Calculated properties

Crystal, Space group, System, Theory, Remark, Result, experimental value
hexagonal Ca3N2, No. 194, -, DD-RSH-CAM, -, calculated band gap 2.0 eV, "Ca3N2 (α, anti-bixbyite, Ia-3): band gap = 1.55 eV"
Ta2MnC, P63/mmc, "double counting: fixed, bands: r2scan, kelvin: 600", r2SCAN+DMFT at 600 K with a fixed double counting, -, "magnetic ions' share of the states at the poorer edge of the gap by DMFT, taken as 0 if there is no gap or a wide band sets it 0.00 %", -
NaPtBi, P63/mmc, -, DFT (LDA), -, shear modulus 29 GPa; Young's modulus 78 GPa, -
monoclinic FeScTiO5, No. 14, -, r2SCAN+U, -, formation energy -3.0 eV/atom, -
tetragonal LiF, No. 136, -, DFT (r2SCAN), -, calculated least direct gap 8.40 eV, "LiF (Fm-3m): band gap = 13.6 eV (direct, at zone centre)"
CoTa2O6, Pbcn, -, r2SCAN+U, the magnetic order is undecided, largest atomic moment 2.62 μB; magnetisation 0.34 T; lead of parallel spins over the best other order 0.0 meV per magnetic atom, -
tetragonal MnFe2Pd, No. 119, -, DFT (r2SCAN), -, density 8.46 g/cm³; energy above competing phases 253 meV/atom; cohesive energy 4.18 eV/atom; states at Fermi level 0.64 per eV per atom, -
orthorhombic TiGe3N5, No. 62, -, r2SCAN+rVV10, -, volume 14 Å³/atom, -
cubic NiPtF6 (100) surface, No. 225, -, DFT (r2SCAN), -, surface energy 0.4 J/m2, -
trigonal NaNi3Te2O12, No. 147, -, DFT (r2SCAN), -, formation energy -1.0 eV/atom, -
tetragonal Fe6H, No. 129, -, DFT (r2SCAN), -, formation energy 0.0 eV/atom, -
Sr2Mg10Cd2Sn7, I4mm, -, DFT (r2SCAN), -, density 4.30 g/cm³; energy above competing phases 38 meV/atom; cohesive energy 2.49 eV/atom; states at Fermi level 0.06 per eV per atom, -
Cd3BeTe4, Pmn21, -, "HSE06, with r2SCAN's spin-orbit correction", -, calculated band gap in the cell 1.77 eV, -
tetragonal BaLaSbO5, No. 139, -, DFT (r2SCAN), -, volume 17 Å³/atom, -
Ag5S3, P-1, -, r2SCAN+rVV10, -, calculated least direct gap 0.87 eV, -
monoclinic Sr2Al2SiO7, No. 4, -, DFT (r2SCAN), -, bulk modulus 106 GPa, -
monoclinic MnGeO2(BO3), No. 14, -, r2SCAN+U, -, formation energy -2.1 eV/atom, -
hexagonal TiMn2GaC2, No. 194, -, DFT-PBEsol, -, volume 11 Å³/atom, -
hexagonal Re4Os5B, No. 187, -, DFT (LDA), -, formation energy -0.1 eV/atom, -
triclinic Be4Si2BPN8, No. 1, -, DFT (r2SCAN), -, formation energy -1.3 eV/atom, -
BaMg3O4, P4/nmm, -, DFT (r2SCAN), -, net magnetic moment 0.0 μB/atom, -
tetragonal CoGa4Al (211) surface, No. 140, without spin polarization, DFT (r2SCAN), -, work function 4.3 eV, -
orthorhombic Sc2Ni2Si3, No. 63, without spin polarization, DFT (r2SCAN), -, formation energy -0.8 eV/atom, -
trigonal NiCo3S4, No. 164, -, r2SCAN+rVV10, -, largest atomic moment 1.92 μB, -